Simulation summary

Calculations on ordered Sc0.5In0.5N (space group P-4m2) (uniaxially strained by +0.75% along [001]) with SevenNet-l3i5 (machine-learned potential) yield an E_strain of 0.198 meV/atom and a uniaxial normal stress (compression negative) of 0.556 GPa.
Calculations on KAlSiO4 (space group I-4) (+3.6% biaxial strain in the (110) plane) with r²SCAN+D4 yield an E_strain of 13.20 meV/atom and an average in-plane normal stress (+ tensile, − compressive) of 3.753 GPa.
With PET-OMat-S (machine-learned potential), we obtain for La3Y3InGa2Ge3 (space group C2) (-3% biaxial strain in the (001) plane) an E_strain of 20.27 meV/atom and an average in-plane normal stress (+ tensile, − compressive) of -4.318 GPa.
With MACE-MPA-0 (machine-learned potential), we obtain for Y2Ba2O5 (space group C2/m) (uniaxial strain ∥ [100]: -4.5%, transverse dimensions constant) an E_strain of 17.68 meV/atom and a uniaxial normal stress (compression negative) of -7.304 GPa.
Calculations on Au4Si (space group I-42m) (uniaxially strained by -3% along [110]) with PET-OMat-S (machine-learned potential) yield an E_strain of 1.644 meV/atom and a uniaxial normal stress (compression negative) of -0.967 GPa.
Calculations on Li2TlPO4 (space group I-42m) (-1% uniaxial strain along [100]) with r2SCAN yield an E_strain of 0.158 meV/atom and a uniaxial normal stress (compression negative) of -0.395 GPa.
With PET-OMAD-S (machine-learned potential), we obtain for 2H-CuAlO2 (space group P63/mmc) (-4.5% uniaxial strain along [1-100], other dimensions held) an E_strain of 20.11 meV/atom and a uniaxial normal stress (compression negative) of -15.02 GPa.
With MACE-MPA-0 (machine-learned potential), we obtain for Cu2Sb-type AlMnGe (biaxially strained by -2% in the (110) plane) an E_strain of 9.201 meV/atom and an average in-plane normal stress (+ tensile, − compressive) of -5.150 GPa.
Calculations on In4RbI5 (space group I4/m) (biaxially strained by +1.5% in the (001) plane) with LDA yield an E_strain of 2.826 meV/atom and an average in-plane normal stress (+ tensile, − compressive) of 0.751 GPa.
With r²SCAN+rVV10, we obtain for chalcopyrite InCuSe2 (+2.4% biaxial strain in (110), no Poisson relaxation) an E_strain of 12.09 meV/atom and an average in-plane normal stress (+ tensile, − compressive) of 3.176 GPa.
Calculations on Sc6AlN7 (space group Immm) (+0.8% biaxial strain in the (001) plane) with r²SCAN+rVV10 yield an E_strain of 2.209 meV/atom and an average in-plane normal stress (+ tensile, − compressive) of 4.006 GPa.
Calculations on ordered In0.25Al0.75Sb (space group P3m1) (biaxially strained by +1% in the (11-20) plane) with r2SCAN yield an E_strain of 2.084 meV/atom and an average in-plane normal stress (+ tensile, − compressive) of 1.075 GPa.
Calculations on rhombohedral GaLaO3 (space group R-3c) (uniaxially strained by -1% along [0001]) with r2SCAN yield an E_strain of 1.070 meV/atom and a uniaxial normal stress (compression negative) of -2.848 GPa.
Calculations on Al2In2NP3 (space group Amm2) (biaxially strained by -3% in the (001) plane) with HSE06 yield an E_strain of 14.54 meV/atom and an average in-plane normal stress (+ tensile, − compressive) of -3.818 GPa.
With SevenNet-l3i5 (machine-learned potential), we obtain for InPO4 (space group Cmmm) (+5.4% shear strain between [010] and [100]) an E_strain of 4.234 meV/atom and a shear stress of 2.488 GPa.
Calculations on YSc2AlN4 (space group R-3m) (-0.8% biaxial strain in the (10-10) plane) with PBEsol yield an E_strain of 1.963 meV/atom and an average in-plane normal stress (+ tensile, − compressive) of -3.553 GPa.